formula & space group & method & volume [Å³ per atom] \\
\hline
tetragonal BaLaCuO$_{4}$ & I4mm & DFT (PBEsol) & 14 \\